Calculated properties

orthorhombic Hf0.5Zr0.5O2 between W(001) electrodes, W atom (bonded to 1 H at 1.79 Å, 1 O at 2.27 Å and 7 W at 2.64 to 3.28 Å; bonded to the added H; in the electrode's outer plane that the polarization points towards) at interstitial H (1.4 Å outside the electrode's outer plane that the polarization points towards) in a stack by PBEsol ΔSCF on r2SCAN geometries (remark: atoms' shifts narrowly missed their lab check; one small model of the interface) -> core-level W 4f binding-energy shift (relative to the same atom without the defect) 0.11 eV, initial-state part of the W 4f shift (relative to the same atom without the defect) 0.06 eV, final-state (screening) part of the W 4f shift (relative to the same atom without the defect) 0.05 eV